First-principles data

Compound  Functional  Remark  Result
one yttrium atom on an unsupported 1H-MoS2 monolayer with a pair of sulfur vacancies stacked directly above one another in the two faces  RPBE on r²SCAN+rVV10 geometries  not checked against measurements  cross-layer diffusion barrier starting at the landing site 5.24 eV
one Rh atom on a free-standing pristine PtS2 monolayer with the octahedral 1T structure  HSE06+rVV10 on r²SCAN+rVV10 geometries  not checked against measurements; may not be converged; a trap on the path costs more to leave  cross-layer diffusion barrier starting at the landing site 2.67 eV
one Ga atom on free-standing pristine monolayer GaS  HSE06+rVV10 on r²SCAN+rVV10 geometries  not checked against measurements  cross-layer diffusion barrier starting at the landing site 1.77 eV
one Mn atom on free-standing monolayer InSe with one Se vacancy in the upper face  HSE06+rVV10 on r²SCAN+rVV10 geometries  not checked against measurements; a trap on the path costs more to leave; from below, a trap on the path costs more to leave; leaving the opening costs more  permeation barrier through the sheet from the upper side, relative to the adsorption site where the atom lands 1.05 eV; penetration barrier from below, relative to the landing site 0.69 eV